Compound, Space group, Functional, Remark, Formation energy from the elements [eV atom⁻¹]
V₃CuO₇, #148, PBE+U, -, -2.1
Sn₇S₂Se₅, #12, DFT (PBE), -, -0.5
In2Ga3AlSb6, Pmm2, DFT (r2SCAN), doubtful: it includes the strain energy of another functional's geometry, -0.2
spinel V₂MgO₄, #227, DFT (PBE), not the ground state, -2.4
ilmenite-type SnZnO₃, #148, DFT (PBEsol), -, -1.6
Sr2ScNbO6, I4/m, revTPSS, -, -3.1
CdHgSSe, #25, DFT (r2SCAN), -, -0.5
NbScBa₂Se₆, #225, DFT (r2SCAN), -, -1.7
Y₄LaAs₅, #166, DFT (LDA), -, -1.6
Ag5Hg, P3m1, PET-OMAD-S (machine-learned potential), -, 0.0
Sc2AgGeN4, P-6m2, DFT (r2SCAN), doubtful: it includes the strain energy of another functional's geometry, -0.7
SnGe3Te4, Pm, DFT (r2SCAN), doubtful: it includes the strain energy of another functional's geometry, 0.0
LaBiSc2O6, R32, DFT (PBE), -, -2.9
CaOsSe3, I4/mcm, DFT (LDA), doubtful: it includes the strain energy of another functional's geometry, -0.5
GaIn₃Cd₂O₈, #166, PW91, doubtful: it includes the strain energy of another functional's geometry, -1.5
InSc₄N₅, #139, BLYP, -, -1.4
GeBi2Sb2Se7, P3m1, rVV10, -, -0.3
AuKH₂O₂, #6, SevenNet-0 (machine-learned potential), -, -0.8
TiZr₃Hf₂N₆, #156, r2SCAN+rVV10, doubtful: it includes the strain energy of another functional's geometry, -2.1
SnSiO₄, #9, MACE-MPA-0+D3(BJ) (machine-learned potential), -, -2.2
MoMg₂C₂F, #187, PET-MAD-S 1.6 (machine-learned potential), -, -0.8
ZnPbSTe, #59, PET-OMAD-S (machine-learned potential), -, -0.4
Zn₂SSe, #31, PET-OMat-S (machine-learned potential), -, -0.8
Au₂InAs₂P, #156, DFT (PBE), doubtful: it includes the strain energy of another functional's geometry, 0.2